DFT results

formula & symmetry & functional & remark & ρa(373 K), phonon-limited [micro-ohm cm] & c-axis phonon-limited resistivity at 373 K [micro-ohm cm] & phonon-limited electrical resistivity at 373 K, averaged over directions [micro-ohm cm] \\
\hline
alpha-BW & I41/amd & RPBE + Boltzmann transport & the same calculation in r2SCAN missed its lab check & 20.3 & 28.1 & 22.4 \\